DFT results

Compound & Symmetry & Case & Method & Remark & Result \\
\hline
W2TiVO8 & Imm2 & neutral O interstitial, 36-atom cell & optB88-vdW & - & density of states within about 0.4 eV of the Fermi level 0.440 states/eV per atom; spin polarisation near the Fermi level 14.26 %; net spin moment of the cell 5.099 μB; largest spin moment on one atom 1.619 μB \\
MgZnSe2 & I-42d & Ag substituting for Mg, 1 in 8 & HSE06 & - & computed widest gap near the Fermi level 2.235 eV; computed gap between filled and empty levels 0.000 eV; net spin moment of the cell 1 μB; largest spin moment on one atom 0.137 μB \\
Au$_{9}$CuAg$_{2}$ & No. 65 & - & EAM (force field) & - & shear modulus (Hill average) 32.28 GPa; Young's modulus (Hill average) 90.57 GPa; highest zone-centre vibration of the computed cell 152.3 cm⁻¹; energy of mixing from Au3Cu and Au3Ag in the P4/mmm structure 7.090 meV/atom; Poisson's ratio (Hill average) 0.403; longitudinal speed of sound in a polycrystal 3.397 km/s \\
BaMg$_{2}$InGa & No. 107 & neutral magnesium vacancy, 25-atom cell, from the pure elements & HSE06 & doubtful: it includes the strain energy of another functional's geometry & formation energy 1.58 eV \\
Cd7ZnS8 & Imm2 & neutral Cd vacancy (site 2 of 4), 32-atom cell, from the pure elements & PBEsol & - & formation energy 2.32 eV \\
Mg$_{4}$Ag$_{5}$Sn & No. 123 & - & MVS & - & computed band gap 0.00 eV \\
ScIrCoB$_{2}$ & No. 119 & neutral scandium vacancy, 25-atom cell & OFR2 & - & density of states within about 0.4 eV of the Fermi level 0.480 states/eV per atom \\
Sr2Zn2P3 & P-1 & - & HSE06 & - & computed widest gap near the Fermi level 0.862 eV; computed gap between filled and empty levels 0.862 eV \\